β-Si3N4 (space group P63/m, No. 176), Ir_i defect, net spin 2 μB at charge +1 and 1 μB at charge 0; r2SCAN; ΔQ in the one-dimensional configuration coordinate diagram (+1/0) 8.30 amu^½ Å; largest atom displacement on changing charge state, +1/0 0.57 Å
chlorine adatom layer on the silicon-terminated TaSi2(10-12) surface, 1.53 nm² cell; r²SCAN+rVV10//rev-vdW-DF2 (remark: not checked against measurements; the surface itself rearranges; at best metastable in rev-vdW-DF2); average formation energy per adsorbate at a coverage of 9.2 nm⁻², relative to gas-phase Cl2 -2.10 eV
zinc-blende Ge0.5Si0.5 (space group F-43m, No. 216), W_Si defect, with the pure elements as reservoirs; rev-vdW-DF2 with HSE06 band edges (remark: not checked against measurements); formation energy for EF in the middle of the band gap 3.88 eV; most stable charge state with the Fermi level at midgap 0.00 e
Mo(OH)/MoSi2(10-11) (hexagonal phase, Si termination); r²SCAN+rVV10//rev-vdW-DF2 (remark: the same calculation in rev-vdW-DF2 missed its lab check); formation energy w.r.t. Mo(s) + H2O(g) + H2(g) -0.63 eV
Mo2N (space group I41/amd, No. 141), Co_Mo defect; optB86b-vdW on r²SCAN geometries (remark: not checked against measurements; the host's order may not be its lowest; the perfect host can distort, which makes this less sure; may not be converged with the cell's size); E_sol(Co), μ_Co = E_bulk(Co), μ_Mo = E_bulk(Mo) 0.58 eV
wurtzite-type AlN doped with zinc on 8.33% of the cation sites and oxygen on 8.33% of the anion sites, stress-free, one quasi-random Al44Zn4N44O4 cell; PBEsol (remark: the same calculation in r2SCAN+rVV10 missed its lab check); kt^2 7.1 %
wurtzite GaN (space group P63mc, No. 186), Pt_Ga defect, neutral, 3 unpaired electrons, 1e20 defects/cm³, averaged over directions; HSE06 (partly with r²SCAN force constants) + T-matrix and Boltzmann transport (remark: the same calculation in r2SCAN missed its lab check; leaves out scattering by the defect's spin or reorientation); lattice thermal conductivity at 300 K with defect scattering from the mass difference only 111 W m⁻¹ K⁻¹; κL (300 K, defect IFC perturbation only) 148 W m⁻¹ K⁻¹
a regular Si-Si bond with added H near the interface of SiO2 on Si(001) (model 3), 1.6 Å into the Si from interface 1; HSE06 (remark: one site in one model; the passivant doesn't stay bonded at the defect; the defect moves or rebonds away from this site); total spin moment in charge state -1 0.00 Bohr magnetons; nearest-neighbour distance of the H atom (H–Si), q = -1 1.457 Å; atomic charge of H in the intrinsic atomic orbital basis, charge state -1 -0.21 e
amorphous InGaZnO_x (In/Ga/Zn molar ratio 5/1/6), O atom (of a hydroxyl; neighbours Zn at 2.10 Å (which has 4 O), In at 2.28 Å (5 O), In at 2.36 Å (6 O); H at 0.998 Å; 1.0 Å from the defect) at interstitial H (charge +1; as a hydroxyl; nearest metals Zn at 2.5 Å, In at 2.6 Å, In at 2.7 Å, In at 3.1 Å and Ga at 3.2 Å); r²SCAN with half a core hole (remark: such values missed their lab check; a learned potential made the glass); O K-edge absorption onset shift relative to the same atom without the defect 1.82 eV; O K-edge NEXAFS centroid shift referenced to the same atom without the defect 1.16 eV
an isolated pair of neutral S and Hg atoms, lowest electronic state found, relative to the separate atoms; scalar-relativistic ωB97M-V (remark: not checked against measurements); interaction potential at an internuclear distance of 0.7 Å 613.4 eV; interaction potential at an internuclear distance of 0.8 Å 370.5 eV; interaction potential at an internuclear distance of 0.9 Å 225.9 eV; interaction potential at an internuclear distance of 1 Å 140.5 eV; interaction potential at an internuclear distance of 1.1 Å 89.13 eV; interaction potential at an internuclear distance of 1.2 Å 57.26 eV
an isolated pair of neutral Ge and Br atoms, lowest electronic state found, spin-unrestricted; scalar-relativistic r²SCAN; net unpaired electron count at an internuclear distance of 1.2 Å 1; net unpaired electron count at an internuclear distance of 1.3 Å 1; net unpaired electron count at an internuclear distance of 1.4 Å 1; net unpaired electron count at an internuclear distance of 1.5 Å 1; net unpaired electron count at an internuclear distance of 1.6 Å 1; net unpaired electron count at an internuclear distance of 1.8 Å 1
gaseous SnH3(tBu), name: (tert-butyl)trihydridotin; binary-encounter-Bethe (BEB) theory on Hartree-Fock orbitals with an ωB97M-V threshold (remark: not checked against measurements); peak electron-impact total ionization cross section (TICS) 15.7 Å²; incident electron energy at maximum ionization cross section 68 eV
Mn diffusion along the Cu(111)/Ti-terminated TiN(111) coincidence interface, matched at 4:3 surface cells, rotated by 30°, TiN strained by -2.4% and -2.4%; r2SCAN (remark: this method missed its lab check; an idealized interface); [-101] diffusion activation energy, migration plus any defect formation 1.45 eV; [1-21] diffusion activation energy, migration plus any defect formation 1.45 eV
the reaction Ru(CH2CHCHCH2)* + O* → Ru(CH2CHCHCH)* + OH* on Ru(0001); harmonic transition-state theory on RPBE//rev-vdW-DF2; log10 of the forward rate constant in s⁻¹ at 200 °C, per site at unit coverages -1.6; log10 of the forward rate constant in s⁻¹ at 300 °C, per site at unit coverages 1.1; log10 of the forward rate constant in s⁻¹ at 400 °C, per site at unit coverages 2.9; log10 of the backward rate constant in site⁻¹ s⁻¹ at 300 °C and unit coverages 5.3
cyclo-CCH2CH2CHCHCHCH2CH adsorption structure on IrAl(110) with Al/Ir surface termination; RPBE//rev-vdW-DF2 (remark: the same calculation in rev-vdW-DF2 missed its lab check); formation energy relative to CH4(g) and H2(g) 10.22 eV
amorphous InGaZnO_x (In/Ga/Zn molar ratio 1/4/1), Ga atom (bonded to 4 O at 1.85 to 1.89 Å), defect-free, quenched sample 2; r2SCAN (remark: such values missed their lab check; a learned potential made the glass); C_Q (e²qQ/h) of ⁷¹Ga -7.9 MHz; ηQ 0.85
h-BN (space group P63/mmc, No. 194), C_B defect, at the measured lattice, charge 0, spin 1/2, about C3v symmetry, nucleus: B with 3 N at 1.44 to 1.45 Å, 2.49 Å from the atom with the most spin, mean of 6 alike; HSE06 (remark: in a test radical the isotropic part was over 25% off the all-electron value); boron-11 hyperfine tensor eigenvalue closest to zero 0.96 MHz; principal ¹¹B hyperfine coupling constant with the second-largest absolute value -1.26 MHz; ¹¹B hyperfine tensor eigenvalue of largest magnitude 5.01 MHz; core contribution to A_iso(¹¹B) -3.16 MHz
Hf(NEt2)4 adsorbed on bare Cu2O(111), coverage 0.81 per nm², intact; r²SCAN+rVV10; energy cost of deforming the surface to its adsorbed geometry 0.87 eV; adsorbate preparation energy 1.87 eV; interaction energy of the deformed adsorbate and surface -5.89 eV; change in nonlocal dispersion energy on adsorption -1.47 eV
amorphous In-Ga oxide (In:Ga = 3:1), O atom (bonded to 3 In and 1 Ga; 3.37 Å from the defect) at interstitial H (charge -1; as H on metal; nearest metals In at 1.8 Å, In at 2.0 Å, Ga at 2.8 Å, In at 3.0 Å and Ga at 3.7 Å); r2SCAN (remark: not checked against measurements; a learned potential made the glass; usually not the lowest form at this charge; without the cell's charged background, about 0.2 eV higher per unit of positive charge; with the core hole its sign may differ); O 1s binding energy shift in the initial-state approximation, relative to the O mean in the pristine film 0.12 eV; defect-induced initial-state shift in the O 1s binding energy of the same atom -0.10 eV
SnS-structured SnS in the monolayer limit, at -2% strain along the armchair axis with the other axis held, in a form with the polar displacement turned along the zigzag axis, on the polar form's lattice; r2SCAN (remark: not checked against measurements); energy referenced to the polar state 155.28 meV per 4-atom cell
reaction Co(CO)3(NO)(g) + 2/3 Si3H8(g) → CoSi2(s) + 3 CO(g) + 8/3 H2(g) + NO(g); r²SCAN+rVV10//rev-vdW-DF2 (remark: this method missed its lab check, putting depositions too far uphill); ΔE_rxn (electronic) 1.87 eV; Gibbs free energy change at 200 °C for gaseous reactants and products each at 1 bar -1.28 eV; Gibbs free energy change at 300 °C for gaseous reactants and products each at 1 bar -1.87 eV; Gibbs free energy change at 400 °C for gaseous reactants and products each at 1 bar -2.45 eV
Σ81 (778)[1-10] symmetric tilt grain boundary in bcc Mo; RPBE (remark: not checked against measurements); W_sep (work of separation) 3.77 J/m^2
bare TiN(100) slab, reaction Ru(EtCp)(dmpd) → Ru(EtCp)* + dmpd* (Ru(EtCp)(dmpd) = (2,4-dimethylpentadienyl)(ethylcyclopentadienyl)ruthenium) at a full inhibitor layer of butanethiol (bound by BuSH → C4H9S* + ½ H2; 5.6 per nm²), 1.78 nm² cell, gas at 10 Pa; transition-state theory on rev-vdW-DF2//r²SCAN+rVV10 (remark: not checked against measurements; a surface atom is drawn up, over an unknown barrier; from a constrained structure, not a true saddle; its electronic state is in doubt; the inhibitors move aside, over an unknown barrier; the reference layer relaxed to a lower form; the top may be a constrained point on the way into the layer; with estimated vibrations); log10 k_fwd (k_fwd in s⁻¹, adsorbed reactant) at 250 °C -67.5
O interstitial in 4:1:1 (In:Ga:Zn) amorphous In-Ga-Zn oxide, at a site where it rests at charge 0 as a peroxide ion, with O bonded to In at 2.10 Å, In at 2.37 Å, and O bonded to In at 2.23 Å, In at 2.28 Å; HISS (remark: a learned potential made the glass; not checked against measurements, and a related check on crystals missed; a single hole may be bound too weakly; one site in one model; a lower form of another sort isn't counted); (0/−1) CTL below the CBM 0.76 eV; (−1/−2) CTL below the CBM 1.86 eV; (0/−1) CTL above the VBM 2.43 eV; (−1/−2) CTL above the VBM 1.33 eV